compound, space group, case, theory, result
Au1 Cu1 Ni6, "P2/m, no. 10", 1/1 SL, DFT (PBEsol), mean separation ⟨d⟩ between copper and its 12 closest neighbors 2.509 Å; mean separation ⟨d⟩ between gold and its 12 closest neighbors 2.573 Å
Ag1 Au1 Cu1 In1, "Pmm2, no. 25", 1/1 SL, DFT (PBEsol), mean separation ⟨d⟩ between copper and its 12 closest neighbors 2.856 Å
MoNi3Cu2Pd2, Pm, 2 + 2 superlattice, DFT (r2SCAN), mean separation ⟨d⟩ between copper and its 12 closest neighbors 2.570 Å; mean separation ⟨d⟩ between palladium and its 12 closest neighbors 2.641 Å